PBE0-D3(BJ)/SMD//B3LYP-D4 with no outer waters and a literature proton hydration energy gives the aqueous equilibrium C6H22N4⁴⁺ ⇌ C6H21N4³⁺ + H⁺ (ligand, in any protonation state: triethylenetetramine) (remark: the same calculation in ωB97M-V/SMD missed its lab check; the method's mean absolute error on like measurements is 3.8 log units) a pKa value at 25 °C of 1.5.
ωB97M-V/SMD//B3LYP-D4 gives the oxidation of the Ga–As bond in the GaAs cluster model Ga(OH)2(H2O)-AsH2 by H2O2 in aqueous solution (extra explicit H2O: 2, etchant: 1 mol/L, reaction type: multistep oxidation) (remark: this method missed its lab check; B3LYP-D4 and ωB97M-V disagree, so the saddle may be misplaced; probably too high, as this functional overestimates saddles with a long O-O bond; the metal has fewer neighbors than in many solids, so may react far more easily than its film; the metal may hold too few waters; ωB97M-V's barriers on metals are below measured ones) a gas-phase electronic energy component of the Gibbs free energy of activation at 25 °C of -5.5 kJ mol⁻¹, a continuum solvation contribution to ΔG‡ at 25 °C of 62.6 kJ mol⁻¹, a ZPE contribution to ΔG‡ at 25 °C of -0.9 kJ mol⁻¹, a thermal contribution to the activation enthalpy (excluding zero-point energy) at 25 °C of -1.7 kJ mol⁻¹ and a contribution of the entropy of activation to ΔG‡ at 25 °C (−TΔS‡) of 55.7 kJ mol⁻¹.
PBEsol on r2SCAN geometries gives Sn-for-Ti substitution in amorphous TiN (site average) (remark: not checked against measurements; a learned potential made the glass) an E_sub with μ_Sn and μ_Ti set to the bulk elements of 4.81 eV.
transition-state theory on r2SCAN+rVV10 predicts that the reaction C2H5O* + H* → EtOH at a full inhibitor layer of ethanol (bound by EtOH + OH* → C2H5O* + H2O; 3.4 per nm²) on amorphous SiO2 with 4.1 OH/nm² (1.45 nm² supercell) (remark: this method missed its lab check on layers' densities and losses; a lower path may exist; one patch of a glass that a learned potential made; the adsorbed product is no minimum; the loss may only thin the layer; the products lie above the transition state; the slab has a lower form) has a log10 of the site-normalised net rate (s⁻¹) at 150 °C, parallel reactions not considered of -8.2, a log10 of the site-normalised net rate (s⁻¹) at 250 °C, parallel reactions not considered of -3.4, a log10 of the site-normalised net rate (s⁻¹) at 350 °C, parallel reactions not considered of -0.4 and a log10 of the site-normalised net rate (s⁻¹) at 450 °C, parallel reactions not considered of 1.6.
ωB97M-V//ωB97X-D3(BJ) predicts that gaseous Cu(PH3) (name: (phosphine)copper) (remark: not checked against measurements) has an ionisation energy (vertical) of 5.79 eV, an adiabatic ionization energy of 5.73 eV, an EA_vert of 0.28 eV, an adiabatic electron affinity (AEA) with the anion as a loose complex of fragments of 0.82 eV and an anion VDE (anion is a weakly bound complex of fragments) of 1.21 eV.
r2SCAN-D4//ωB97X-D3(BJ) gives dissociative electron attachment to gas-phase SOCl2 yielding SOCl⁻ + Cl (remark: not checked against measurements; a ground state's spin is unsure) a reaction threshold energy from thermochemistry at 0 K of 0.45 eV.
r2SCAN+rVV10 predicts that wurtzite ZnO doped with 25% Mg on the cation sites, with the dopants aligned in continuous columns along the c axis (fully relaxed Zn36Mg12O48 supercell) has a Bader charge of Zn (average) of 1.28 e, a Bader charge of Mg (average) of 1.74 e and a Bader charge of O (average) of -1.39 e.
ωB97X-D3(BJ) gives gaseous [(AlI3)2]⁺ (doublet, rearranged, cation of: aluminium triiodide dimer) a Hirshfeld charge on each Al atom of 0.26 e, a lowest Hirshfeld partial charge on any I atom of -0.04 e, a Hirshfeld charge of the most positive iodine atom of 0.14 e, a Hirshfeld spin on each Al of 0.01, a lowest Hirshfeld spin population among the iodine atoms of 0.00 and a most positive spin population of an individual iodine atom from Hirshfeld analysis of 0.47.
RPBE on r2SCAN geometries gives interstitial Ag in amorphous Cu50Zr50 (relaxed from the largest voids, site-averaged) (remark: not checked against measurements; a learned potential made the glass) a formation energy in the Ag-rich limit (bulk Ag reference) of 0.52 eV.
PBE0-D3(BJ)//ωB97X-D3(BJ) gives the gas-phase dissociative electron attachment e⁻ + BMeI2 → BI2⁻ + CH3 (remark: not checked against measurements) a reaction threshold energy from thermochemistry at 0 K of 2.55 eV.
ωB97X-D3(BJ) predicts that the gas-phase protolysis SiHCl3 + H2O2 → SiCl3OOH + H2 has a r(Si–O) for the bond formed in the first product of 1.66 angstrom, a Mayer's bond order for the new silicon-oxygen bond in the first-listed product of 1.26, a Si Hirshfeld charge (first product) of 0.39 e, a new H-H bond length (product 2) of 0.76 angstrom and a MBO of the newly formed H–H bond in the second product of 1.00.
r2SCAN + T-matrix and Boltzmann transport predicts that In incorporated on the C sublattice in 4H-CSi (P63mc) (hexagonal C position in the 4H lattice, charge q = +1, 2 unpaired e⁻, free-carrier scattering omitted, defects at 1E20/cm3) (remark: this method missed its lab check on dopants that give free carriers; the defect's scattering is probably a little low; leaves out scattering by the defect's spin or reorientation) has an in-plane (⊥ c) lattice thermal conductivity at 300 K of 122 W/mK and a c-axis lattice thermal conductivity κL at 300 K of 113 W/mK.
r2SCAN+rVV10 on rev-vdW-DF2 geometries gives an ordered monolayer of the phosphonic acid C8H19O3P (R-PO(OH)2 → RPO3H* + ½ H2, R = octyl) on bare Cu(100) surface (5.26 molecules/nm², 2 per cell) (remark: not checked against measurements) a Φ_bare of 4.66 eV.
transition-state theory on rev-vdW-DF2//r2SCAN+rVV10 predicts that the reaction [C2H3O2]* + Ru(EtCp)2 → EtCp* + [C2H3O2]Ru(EtCp)* (Ru(EtCp)2 = bis(ethylcyclopentadienyl)ruthenium) at a full inhibitor layer of acetic acid (bound by AcOH + OH* → C2H3O2* + H2O; 6.7 per nm²), less one molecule per cell, on amorphous HfO2 with 6.7 OH/nm² (cell footprint 1.19 nm², gas pressure set to 10 Pa) (remark: not checked against measurements; from a constrained structure, not a true saddle; one patch of a glass that a learned potential made; the final products' energy is unknown; with estimated vibrations) has a log10 of the site-normalised net rate (s⁻¹) at 150 °C, parallel reactions not considered of -50.0, a log10 of the site-normalised net rate (s⁻¹) at 250 °C, parallel reactions not considered of -40.8 and a log10 of the site-normalised net rate (s⁻¹) at 350 °C, parallel reactions not considered of -34.6.
HSE06 on r2SCAN geometries gives interstitial Ga in amorphous Al2O3 (+3 charge state, Fermi level at the middle of the gap, averaged over supercells using the most stable site in each) (remark: not checked against measurements; a learned potential made the glass) a solution energy relative to a free Ga atom of -1.92 eV.
r2SCAN-D4/SMD//B3LYP-D4 predicts that the aqueous cleavage of the Si-O bond of SiH2(OSiH3)-OSiH3 (a cluster model of hydrogen silsesquioxane) by water (helped by H3PO4) (3 further explicit waters, etchant at 1 mol/L, an alternative to the lowest path found, direct path with no adduct) (remark: this method missed its lab check) has a ΔG‡(25 °C, largest rise from reactants or any earlier minimum) of 70.3 kJ mol⁻¹.
LAK on r2SCAN geometries predicts that an O atom (bonded to 2 In and 1 Ga at 1.79 to 2.11 Å) in low-density a-InGaZnO4 model with ρ = 5.24 g·cm⁻³ (sample 4, generated by quenching, no defect introduced) (remark: such values missed their lab check; a learned potential made the glass) has a ¹⁷O C_Q of 5.28 MHz.
r2SCAN+rVV10 gives Ti(NMe2)4 adsorbed on bare CoSi2(111), ending in a Si-Co-Si trilayer (adsorbed without dissociation, 0.91/nm²) an adsorbate net charge from Bader analysis of -0.91 e and a ΔWF on adsorption of -2.08 eV.
PBE0-D3(BJ) predicts that the gas-phase reaction Al(C2H5)2Cp → Al(C2H5)2 + Cp (remark: not checked against measurements) has a reaction enthalpy ΔrH at T = 298 K of 330.5 kJ mol⁻¹ and a ΔrS(298 K, 1 bar) of 199 J/(mol K).
RPBE on rescaled r2SCAN geometries predicts that a free-standing 3.04 nm thick (110) film of NiAl (Pm-3m) (15 atomic layers, with 8.6 O atoms/nm² adsorbed in an ordered layer on the top face, 300 K, current along [1-10]) (remark: not checked against measurements) has a ballistic electrical conductance per unit transverse length of 24.4 G₀/nm, an area-normalized ballistic conductance of 0.611 ×10¹⁵ S/m², a (G_bal/A)/(G_bal/A)_bulk of 0.613, a conductivity relative to bulk at the same constant relaxation time of 0.470 and a ballistic conductance ratio G/G_clean (same crystallographic direction) of 0.691.
PBEsol ΔSCF on r2SCAN+rVV10 geometries predicts that a Si atom (bonded to 2 Cl, and to 3 Rh of the surface) of intact adsorbed SiCl2 on clean Rh(111) surface (adsorbed at a surface density of 1.01 × 10¹⁴ per cm²) (remark: its lab check passed, but had no case like this; at best metastable, as a reacted form is lower) has a binding energy of the Si 2p3/2 photoemission line (zero at the Fermi level, calibrated using one measured line) of 100.36 eV.
a mean-field microkinetic model on rev-vdW-DF2 (worse than guessing on published processes) gives the PtF6–purge–Si3H8–purge sequence for thermal ALD of PtSi on the Si-terminated PtSi(011) substrate (lattice constants b < a < c) (doses: 10 Pa for 2 s then 100 Pa for 10 s, with 5 s purges) (remark: this model missed its lab check; some by-products' volatility is assumed; saturation is unsure, as dense layers rebuild the surface; by-products leave only because the model's crowding weakens their binding; self-limited growth; the amount may depend on the film's assumed reach; the outcome rests on a by-product's vapour pressure, which is very unsure) a net Pt loading per cycle at T = 100 °C of 0.84 atoms/nm² and a net Si loading per cycle at T = 100 °C of 0.62 atoms/nm².
DFT (LDA) predicts that antipolar orthorhombic (Pbca) HfO2 co-doped with 3.12 cat.% La and 3.12 cat.% Ta (fully relaxed, single Hf30LaTaO64 SQS) (remark: not checked against measurements) has a pseudocubic lattice parameter, shortest axis of 4.967 angstrom, a bpc (apc ≤ bpc ≤ cpc) of 5.017 angstrom and a maximum pseudocubic lattice parameter of 5.187 angstrom.
r2SCAN+rVV10//rev-vdW-DF2 predicts that the reaction between surface-bound TaNI3 and one hydrogen adatom to give TaNI2 and HI, both adsorbed, on the N-terminated (10-11) face of epsilon-phase TaN (remark: this method puts whole depositions too far uphill) has a ΔEr (each adsorbed species calculated separately) of 1.88 eV.